compound	system	method	remark	result
monoclinic Ga₂O₃	F on the O site complexed with the Ga vacancy (F_O–V_Ga), Ga site with 4 O neighbours at a mean 1.84 Å and O site with 3 Ga neighbours at a mean 1.91 Å, magnetic moment 2 μ_B at q = 0 and 1 μ_B at q = -1	HISS	such values missed their lab check	Franck–Condon shift d_FC in charge state 0, from the geometry of charge state -1 1.35 eV; Huang–Rhys factor on the q = 0 potential energy surface, starting from the q = -1 structure 34; effective phonon energy at charge 0, 0/-1 configuration coordinate 35 meV; Franck–Condon shift d_FC in charge state -1, from the geometry of charge state 0 1.65 eV; Huang–Rhys factor on the q = -1 potential energy surface, starting from the q = 0 structure 39; effective phonon energy at charge -1, 0/-1 configuration coordinate 39 meV
AsH₃ on the clean bixbyite In₂O₃(111) surface	intact molecule, surface coverage 0.56 nm^-2	ωB97M-V//r²SCAN+rVV10	not checked against measurements; at best metastable, as a reacted form is lower in r2SCAN+rVV10	adsorption energy (negative if bound) -0.59 eV
the gas-phase silylation MoCp2Cl2 + SiH4 → Mo(SiH3)CpCl2 + CpH	-	transition-state theory with Eckart tunneling on PW6B95-D3(BJ)//ωB97X-D3(BJ)	not checked against measurements; needs a change of spin, so may be far slower; another path, which needs no crossing of spins, may set the rate	decadic logarithm of the infinite-pressure rate coefficient in cm³ s⁻¹ molecule⁻¹ for the triplet route at 100 °C -40.4; decadic logarithm of the infinite-pressure rate coefficient in cm³ s⁻¹ molecule⁻¹ for the triplet route at 200 °C -34.6; decadic logarithm of the infinite-pressure rate coefficient in cm³ s⁻¹ molecule⁻¹ for the triplet route at 300 °C -30.7; decadic logarithm of the infinite-pressure rate coefficient in cm³ s⁻¹ molecule⁻¹ for the triplet route at 400 °C -28.0
the reaction SiH3Cl* → SiH3* + Cl* on Si-terminated NbSi2(10-12) precovered with 16.3 F per nm²	1.53 nm² cell	harmonic transition-state theory on RPBE//rev-vdW-DF2	the surface itself rearranges; an adsorbed state may be short-lived; it may split as it lands; the layer has a lower arrangement that the search missed; the barrier may be too high, as the path starts above the reactants' lowest state; the saddle has no imaginary mode on a rigid slab; the layer rearranges into a higher form than its reference, and a lower one may exist; may include a further rebuilding of the surface; the reactant is unbound in this method, so this means little	log10 of the forward rate constant in s⁻¹ at 200 °C -38.3; log10 of the forward rate constant in s⁻¹ at 300 °C -29.8; log10 of the forward rate constant in s⁻¹ at 400 °C -23.9